Simulation summary

When an additional Ar atom in a-Ti35Al15N50 (in one cell, at the highest saddle of the easiest endless path, with nearby atoms Ti 2.32, N 2.44, Al 2.51, N 2.52, N 2.57, Ti 2.59, Al 2.61 Å away, without zero-point energy) is calculated with PBEsol on rescaled r2SCAN geometries (remark: not checked against measurements; a site's energy may be too low, if the glass itself settled; a cell of the glass isn't fully settled; the settled glass's own saddles weren't calculated, which makes the barrier unsure; a most stable site has a host atom moved to another place, and a lower one may have been missed; an unconverged hop may be higher; for H in metallic glasses such barriers are mostly above the measured ones; a learned potential made the glass), the E_a,diff is 5.82 eV.
We ran DFT-PBEsol on the antipolar Pbca polymorph of Hf0.5Zr0.5O2 co-substituted with aluminum (6.25% of metal sites) and titanium (3.12% of metal sites) and compensated by oxygen vacancies (1.56% of oxygen sites) (zero external stress, random alloy modelled by one Zr15Hf14Al2TiO63 SQS) (remark: not checked against measurements) and found that its short lattice constant of the pseudocubic cell is 4.987 Å, its second-longest pseudocubic lattice parameter is 5.026 Å and its length of the longest pseudocubic cell edge is 5.201 Å.
We ran LAK ΔSCF on r2SCAN geometries on an In atom (with a share of the trapped electrons; neighbours O at 2.15, 2.17 and 2.23 Å; nearest metal In at 2.86 Å; 3.82 Å from the defect) at interstitial H (charge -1; as a hydroxyl; nearest metals Ga at 2.5 Å, Ga at 2.6 Å, Ga at 2.8 Å, Ga at 3.0 Å and Ga at 3.2 Å) in amorphous In-Ga oxide (In:Ga = 1:5) (remark: not checked against measurements; a learned potential made the glass; metals trap two of the electrons, and in HSE06 such forms are almost never as stable as charge +1; includes a lasting rearrangement of the glass; without the cell's charged background, about 0.2 eV higher per unit of positive charge) and found that its In 3d chemical shift in binding energy, referenced to the average of all In sites in the defect-free film is -0.58 eV.
We ran HSE06 (relaxed in HSE06) + transition-state theory with r2SCAN prefactors on an O vacancy binding two H atoms in amorphous In-Zn-O (In:Zn = 1:2) (site-averaged) (remark: a learned potential made the glass; not checked against measurements; a larger cell would probably lower r2SCAN's barrier at some sites) and found that its log10 of the per-second rate, lowest barrier, for 2 M–H → M–H + hydroxyl at charge 0 and 100 °C is -1.5.
When the reaction SiH2Cl* → SiH2* + Cl* on Sc/Si-terminated ScSi(010) (axes c < a < b) is calculated with r2SCAN+rVV10//rev-vdW-DF2 (remark: the same calculation in rev-vdW-DF2 missed its lab check), the activation energy from the adsorbed reactant is 0.01 eV.
We ran ωB97X-D3(BJ) on the gas-phase protolysis NbCp(CO)4 + HCOOH → Nb(HCOO)(CO)4 + CpH and found that its distance between the Nb and C atoms of the reacting bond in the first reactant is 2.38 Å, its Mayer bond order (MBO) of the reactive Nb–C bond in the first reactant is 1.92, its Hirshfeld charge q_Nb in reactant 1 is 0.33 e, its length of the reacting H–O bond in the second reactant is 0.97 Å and its Mayer bond order of the reacting H-O bond in the second reactant is 0.95.
When H2O2* → OOH* + H* on Ir(111) at a MeCp precoverage of 1.9 nm⁻² (in-plane cell area 1.61 nm²) is calculated with r2SCAN+rVV10//rev-vdW-DF2 (remark: the same calculation in rev-vdW-DF2 missed its lab check on clean surfaces' barriers; any barrier to entering the layer is left out), the transition-state energy relative to the gas-phase reactant is -0.39 eV.
When the band of the symmetric C-H stretch of CH3 bonded to O (one mode per cell) at the reacting site before the step OMe* → H2C=O* + H* (earlier: OMe is adsorbed alone) on clean Ru(0001) surface (in-plane cell area of 1.0 nm²) is calculated with DFT-PBEsol (remark: not checked against measurements), the IR band intensity per simulation cell (electric field along the surface normal) is 18 km/mol.
We ran LAK on r2SCAN geometries on an O atom (bonded to 2 Ga and 2 Zn at 1.88 to 2.11 Å) in amorphous Ga-Zn mixed oxide with a molar Ga-to-Zn ratio of 1:2 (defect-free, melt-quenched sample 4) (remark: such values missed their lab check; a learned potential made the glass) and found that its ¹⁷O QCC (C_Q) is -3.15 MHz.
When an F atom (no bond to the surface; accepting 3 H bonds from N) of reacted HF (split into F (with no bond to the surface) and H (on N)) on GaN(10-10) with one NH2 on each surface Ga atom and one H on each surface N atom (surface concentration Γ = 1.01 nm⁻²) is calculated with r2SCAN ΔSCF on r2SCAN+rVV10 geometries (remark: its lab check passed, but had no case like this; other products may be lower), the E_B(F 1s) (adsorbate-free surface E_vac = 0, calibrated to one experimental line) is 686.79 eV.
When a Li–Ag defect pair (Li_i–Ag_Zn) in ZnO (charge 0, atom: Li with 3 O at 1.84 to 1.98 Å, 5 Zn at 2.42 to 2.64 Å and 1 Ag at 2.51 Å, part of the defect) is calculated with PBEsol ΔSCF on r2SCAN geometries (remark: such values missed their lab check, which had only other elements), the Li 1s binding energy minus that of lithium substituting for zinc in charge state -1 is 1.53 eV.
When a Ga atom (with a share of the trapped electrons; neighbours O at 1.86, 1.93 and 1.93 Å; nearest metal Ga at 2.45 Å; 2.62 Å from the defect) at interstitial H (charge -1; as a hydroxyl; nearest metals Zn at 2.5 Å, In at 2.6 Å, In at 2.6 Å, Ga at 2.6 Å and In at 2.9 Å) in amorphous oxide with a metal composition of In:Ga:Zn = 3:1:1 is calculated with HSE06 ΔSCF on r2SCAN geometries (remark: not checked against measurements; a learned potential made the glass; metals trap two of the electrons, and in HSE06 such forms are almost never as stable as charge +1; includes a lasting rearrangement of the glass; without the cell's charged background, about 0.2 eV higher per unit of positive charge), the Ga 2p chemical shift in binding energy, referenced to the average of all Ga sites in the defect-free film is -0.55 eV.
When interstitial H atom in the vicinity of the a-ZrO2/a-Al2O3 interface (on the a-ZrO2 side, 4.2 Å from interface 2, bonds: 1 O at charge +1, 2 Zr at charge -2) is calculated with DFT-HSE06 (remark: one site in one model; the glass itself may hold the carrier; this method missed its lab check), the ε(-1/-2) − E_VBM, a-ZrO2 is 4.83 eV, the depth of the (-1/-2) defect level below the conduction band edge of amorphous ZrO2 is 0.23 eV, the ε(-1/-2) − E_VBM, a-Al2O3 is 4.46 eV and the depth of the (-1/-2) defect level below the conduction band edge of amorphous Al2O3 is 0.98 eV.
When the gas-phase protolysis MoO2(acac)2 + (CH3)3CNH2 → MoO2((CH3)3CNH)(acac) + Hacac (Hacac: acetylacetone (enol), acac: acetylacetonate) is calculated with r2SCAN-D4//ωB97X-D3(BJ) (remark: the same calculation in ωB97M-V missed its lab check on transition metals' reaction enthalpies), the Δ_rH(298 K) is 60.9 kJ/mol.
When Bi-site Ge (Ge_Bi) in paraguanajuatite (Bi2Se3) is calculated with r2SCAN+rVV10, the minimum Ge–Se interatomic distance in charge state +1 is 2.40 Å, the off-center distance of the Ge dopant, charge state +1 is 0.70 Å, the minimum Ge–Se interatomic distance in charge state -1 is 2.68 Å and the off-center distance of the Ge dopant, charge state -1 is 0.02 Å.
When the reaction Al(CH3)3I* + Cu* → Al(CH3)2I* + Cu(CH3)* on Cu(111) is calculated with RPBE//rev-vdW-DF2 (remark: an adsorbate has partly split; the path may rise further; only an estimate, as no saddle converged), the E_a relative to separately adsorbed reactants is 0.50 eV.
We ran DD-r2SCAN on Ga-site Pd (Pd_Ga) in β-Ga2O3 (6-fold O-coordinated Ga site, mean distance 2.00 Å, total magnetic moment 1 μB for q = 0 and 2 μB for q = -1) (remark: the host also self-traps holes; such barriers missed their lab check, and real ones can be far lower) and found that its Marcus-theory energy barrier to hole capture, initial charge -1 is 0.87 eV.
When a W–Al defect pair (W_Hf–Al_Hf) in HfZrO4 [Pc] (polar orthorhombic phase, Hf and Zr in alternate (001) planes, charge -1, spin 1, about C1 symmetry, nucleus: Zr with 7 O at 2.02 to 2.34 Å, 3.41 Å from the atom with the most spin) is calculated with DFT-HSE06 (remark: hardly checked against measurements for such a metal; the isotropic part is numerically unsure by about 3 MHz; the isotropic part lacks core polarization), the smallest-magnitude principal value of the ⁹¹Zr hyperfine tensor is -4.81 MHz, the intermediate-magnitude principal value of the ⁹¹Zr hyperfine tensor is -5.38 MHz and the A(⁹¹Zr) principal value (largest in magnitude) is -5.69 MHz.
We ran optB86b-vdW on an antiparallel bilayer of CdI2-type ZnCl2 on GaS in AbbA CbA stacking (sites labeled bottom to top, uppercase for anions and lowercase for cations, strained to the same lattice parameter) (remark: not checked against measurements) and found that its sliding energy relative to the AbbA BaC registry is -0.66 meV per unit cell, its interlayer gap Δz between the interfacial atomic planes is 3.107 Å, its potential step (top vacuum minus bottom vacuum) is 86.2 mV, its interlayer shear mode (SM) frequency for rigid layers is 16.9 cm^-1 and its layer-breathing phonon frequency with the layers treated as rigid is 33.0 cm^-1.
When an O atom (neighbours Ga at 1.83 Å (which has 4 O), Zn at 1.98 Å (4 O), In at 2.09 Å (5 O)) in a-InGaZnO4 at a low density of 4.75 g/cm³ (sample 7, generated by quenching, no defect introduced, smeared by 1 eV, energy axis anchored to the peak position measured for ZnO) is calculated with r2SCAN with half a core hole (remark: such values missed their lab check; a learned potential made the glass), the X-ray absorption onset E_onset at the O K edge (0.25 Mb criterion) is 531.47 eV, the spectral centroid E_c of the oxygen K-edge absorption in the range 528 to 548 eV is 538.85 eV, the O K-edge XAS peak position (1st of 4 peaks) is 533.5 eV, the energy position of oxygen K-edge XANES peak 2 of 4 is 536.2 eV, the O K-edge absorption peak energy (3rd of 4 peaks) is 538.9 eV and the energy of the 4th of 4 peaks in the oxygen K-edge X-ray absorption spectrum is 546.1 eV.
We ran DFT-PBEsol on Sb_6 on clean Si(100)-p(2×2) with buckled dimers (lowest-lying isomer found, unreacted with the support) (remark: the same calculation in r2SCAN+rVV10 missed its lab check) and found that its E_b = (E_slab + n E_atom − E_cluster/slab)/n is 3.76 eV, its energy required to break up into separate 4- and 2-atom clusters on the surface is -0.37 eV and its energy required to break up into separate 3- and 3-atom clusters on the surface is 1.55 eV.
When HCl-adsorbed rutile GeO2(110) (surface density 2.8 HCl nm⁻², no preadsorbed species) (surface area of 1.07 nm² per cell) is calculated with r2SCAN+rVV10 (remark: from a provisional projection; sensitive to the slab's thickness), the mean ICOHP in the starting surface of the germanium–oxygen back bonds that remain intact, surface Ge subsequently bonded to 1 added Cl is -6.25 eV and the mean ICOHP per intact Ge–O back bond in the modified surface, surface Ge carrying 1 added Cl is -5.27 eV.
We ran DFT-r2SCAN on the Mn-O pair (Mn on Al's site and interstitial O) in RuAl [Pm-3m] (CsCl type structure, 108-site supercell, 3.38 Å apart, sharing no host neighbours, O beside 2 Al and 2 Ru) and found that its shortest oxygen-aluminum distance is 1.81 Å.
We ran DFT-HSE06 on Si-site Ti (Ti_Si) in Si2N2O [Cmc2_1] (total magnetic moment 2 μB for q = -2 and 1 μB for q = -3, metastable configuration at q = -2) (remark: one charge is never the lowest (negative U)) and found that its ΔQ (-2/-3) is 1.66 amu^½ Å and its largest shift in atomic position between the relaxed -2 and -3 charge states is 0.24 Å.
We ran r2SCAN+rVV10 on the ligand transfer F* + Zn(C2H5)2 → C2H5* + ZnF(C2H5), which hands C2H5 to a top Al atom (originally bonded to 5 F) on five-coordinate site of α-AlF3(01-12) (surface area of 1.92 nm² per cell) and found that its C-Al separation at the saddle point (bond formed in the reaction) is 2.02 Å, its Zn-F separation at the saddle point (bond formed in the reaction) is 2.14 Å, its r(Zn-C) at the TS, bond broken is 2.61 Å and its ν_imag of the transition state (lower bound) is 49 cm^-1.
When V_O near the Al2SiO5/GaN(0001) interface (amorphous Al2SiO5 on GaN(000-1) (N face), interface no. 2, 4.8 Å from the interface into the Al2SiO5, site with 3 Al nearest neighbours) is calculated with TASK (remark: one site in one model; a metastable level in HSE06; not converged with the cell's size; the same calculation in HSE06 missed its lab check), the (+1/0) charge transition level above the VBM of GaN is 2.67 eV.
When an intermediate in the gas-phase ligand-exchange reaction Ti(CH3)3Br + Al(CH3)3 → Ti(CH3)4 + Al(CH3)2Br (spin singlet, new bonds made and old ones not yet broken, off-path) is calculated with PBE0-D3(BJ)//ωB97X-D3(BJ) (remark: not checked against measurements), the enthalpy relative to the separated reactants at 298 K is -29.5 kJ/mol.
When random substitution of rhodium by ruthenium in Rh [Fm-3m] (concentration of 25.0 per 100 host sites, no thermal vibrations, isotropic average) is calculated with r2SCAN + Kubo-Greenwood on PBEsol geometries, the residual electrical resistivity is 8.6 μΩ·cm and the residual electrical resistivity normalized by defect concentration is 0.34 μΩ cm per % of sites.
When Al(CH3)2ClF on Al-terminated ZrAl3(110) with the ZrAl₃-type (D0₂₃) structure is calculated with rev-vdW-DF2, the d_min(Cl–Al), adsorbate Cl to surface Al is 2.39 Å, the d_min(F–Al), adsorbate F to surface Al is 1.85 Å, the longest Al–C bond in the adsorbed species is 1.96 Å, the Al-Cl bond length of the adsorbed species is 2.31 Å and the Al-F bond length of the adsorbed species is 1.82 Å.
We ran HSE06 on r2SCAN geometries on an In atom (neighbours O at 2.07, 2.15, 2.23 and 2.27 Å; nearest metal Ga at 3.15 Å; 5.0 Å from the defect) at an O vacancy holding one H (charge 0; as H on metal; the missing O was bonded to 3 Ga; nearest metals Ga at 1.6 Å, Ga at 2.2 Å, Ga at 2.6 Å, Ga at 2.8 Å and Ga at 3.1 Å) in amorphous In-Ga mixed oxide with a molar In-to-Ga ratio of 1:2 (remark: not checked against measurements; a learned potential made the glass; this method's Ga and In couplings were 30 to 70% too small in two measured radicals; the isotropic part lacks core polarization; this form is never the stable one in HSE06) and found that its ¹¹⁵In hyperfine tensor average (A_xx + A_yy + A_zz)/3 is 1942 MHz, its weakest principal hyperfine coupling to the indium-115 nucleus is 1886 MHz, its ¹¹⁵In A-tensor principal value (middle by absolute value) is 1890 MHz and its ¹¹⁵In A-tensor principal value (largest by absolute value) is 2050 MHz.
We ran r2SCAN+rVV10 on the reaction Zn-O + NH3 → Zn-NH2 + H-O of one molecule with one Zn-O bond in amorphous ZnSnO3 (at one 1.96 Å bond picked for a low product, with the attacked Zn bonded to 4 O, and the leaving O to 3 Zn and 1 Sn at angles of 98°, 109° and 148° to the bond, with the molecule beside it, before it reacts) (remark: a learned potential made the glass; other bonds change too) and found that its net Bader charge of the zinc atom under attack is 1.31 e, its leaving O Bader charge is -1.26 e, its QTAIM charge of the molecule's N atom is -1.36 e and its Bader charge q(H) of the transferred atom is 0.49 e.
We ran DFT-r2SCAN on vacancy-mediated Nb diffusion in Ta2C [P-3m1] (on the Ta sublattice, in a pair with one Ta vacancy) (remark: not checked against measurements; activation energies built on it missed their lab check) and found that its E_m in the (001) plane is 3.18 eV, its upper bound on the barrier to 3D long-range migration, E_m is 6.05 eV and its highest saddle-point energy for solute jumps, relative to the most stable solute–vacancy pair is 2.64 eV.